HSE06 hybrid DFT predicts that the Li-Zn pair (LiGa–ZnGa) in monoclinic Ga₂O₃ (ground-state structure at each charge state q) (remark: the pair may not be bound; its two charges lie on unlike sites or axes; not checked against measurements) has a (−1/−2) double acceptor level above the valence band of 1.84 eV, a ∂(ε(-1/-2) − E_VBM)/∂P of -5 meV/GPa and a pressure coefficient of the depth of the (-1/-2) charge transition level below the conduction band edge of 51 meV/GPa.
r²SCAN on r²SCAN+rVV10 geometries gives a surface O atom (bonded to Si, and to Si of the adsorbate; 0.1 Å below the adsorbate-free surface's top heavy atom; one of 2 alike) beside the adsorbed product of the step O-H* + O-SiCl3* → (O)2SiCl2* + HCl (earlier: SiCl4 binds at O-H and loses Cl as HCl) on hydroxylated α-cristobalite SiO₂(101) (single silanols, 4.9 OH/nm²) (adsorbed at a surface density of 0.61 × 10¹⁴ per cm²) (remark: the product may have lower forms) an initial-state Bader charge of O (no core hole) of -1.61 e and a final-state partial charge on O from Bader analysis, including the charge of the core hole of -0.90 e.
HSE06 on r²SCAN geometries predicts that an O atom (bonded to 2 In and 2 Zn; to 1 In and 2 Zn without the defect; 3.76 Å from the defect) at an O vacancy (charge 0; the missing O was bonded to 4 Zn; nearest metals Zn at 1.2 Å, Zn at 1.5 Å, Zn at 2.6 Å, Zn at 3.0 Å and Zn at 3.0 Å) in amorphous In-Zn-O with In:Zn = 1:3 (remark: such values missed their lab check; a learned potential made the glass; it may ionize in a larger cell; includes a lasting rearrangement of the glass) has a NQCC C_Q for ¹⁷O of -0.93 MHz.
PBEsol ΔSCF on r²SCAN+rVV10 geometries predicts that an N atom (in C4H13N2Si; bonded to 2 C and Si) of the adsorbed product of the step O-H* + SiH(NMe2)3 → O-SiH(NMe2)2* + HNMe2 on hydroxylated m-HfO₂(1̄11) with 2.3 terminal OH, 2.3 bridging OH and 2.3 H₂O per nm² (adsorbed at a surface density of 0.76 × 10¹⁴ per cm²) (remark: not checked against measurements; the product may have lower forms) has a N 1s core-level shift relative to N bonded to 2 C and Si in gas-phase SiH(NMe2)3 of -0.28 eV.